Calculated properties

We ran r2SCAN on ordered MgTe₀.₆Se₀.₄ (#119) and found that its atomic volume is 30.6 A^3/atom. We ran HSE06 on Bi₄CrSi₅O₁₈ (#6) (remark: the magnetic order is undecided) and found that its maximum local moment m_max is 1.51 μB, its saturation magnetic polarisation J_s is 0.06 T and its lowest energy among non-FM spin configurations, referenced to FM is 0.0 meV per magnetic atom.